interstitial H near the interface of nitrided SiO2 on the polar faces of 4H-SiC, 1.1 Å into the amorphous SiO2 from interface 1, the Si face, (0001), of 4H-SiC against nitrided SiO2, bonded to 1 C at charge +2, bonded to 1 Si at charge -1 by HISS (remark: one site in one model; includes a wider rearrangement of the stack; the same calculation in HSE06 missed its lab check) → defect level (+2/+1) above E_V of 4H-SiC 0.14 eV